When the band of the rock of CH2 bonded to C and O (mixed with the O-C stretch of CH2 bonded to C and O; the 2nd highest in wavenumber of 3 such; one mode per cell) at the reacting site after the step O-HfCl3* + glycol → O-HfCl2(OCH2CH2OH)* + HCl (earlier: HfCl4 binds at O-H and loses Cl as HCl) on α-cristobalite SiO$_{2}$(101) slab bearing 4.9 single silanols (≡Si-OH) per square nanometer of surface (1.6 nm² cell) is calculated with r2SCAN+rVV10 (remark: the product may have lower forms), the proportion of the band due to the named motion is 41 %.